Simulation summary

Crystal	Space group	Functional	Remark	Result
tetragonal PtY2Zn	P4/mmm	SevenNet-l3i5 (machine-learned potential)	-	lowest optical phonon at the zone centre (negative if imaginary) 67.88 cm⁻¹
monoclinic As2SSe2	C2/m	rev-vdW-DF2	doubtful	onset of strong absorption (10 per μm) 1.112 eV